First-principles data

GGA-PBEsol gives HfZr2TiN2 [Pm] a volume per atom of 14.6 Å^3/atom.